Simulation summary

Q: What does LAK on r2SCAN geometries give for an O atom (bonded to 1 Ga and 3 Zn at 1.88 to 2.16 Å) in amorphous gallium-zinc oxide (1:5 Ga:Zn) (quenched structure 5, no defects) (remark: such values missed their lab check; a learned potential made the glass)?
A: The ¹⁷O quadrupole coupling constant (C_Q) is 3.75 MHz.